crystal	space group	functional	result
A15 Nb3Bi	-	GGA-PBEsol	density 10.82 g/cm³; energy above competing phases -6 meV/atom; states at Fermi level 0.33 per eV per atom
AlRhO3	R3c	r²SCAN	density 6.18 g/cm³; energy above competing phases 45 meV/atom; cohesive energy 5.59 eV/atom
LaNiGa2	C2/m	phonons alone in r2SCAN, at 300 K	mean free path of electrons at 300 K in r2SCAN 2.8 nm
AlTi6N4	P63/mmc	r²SCAN	volume 12 Å³ per atom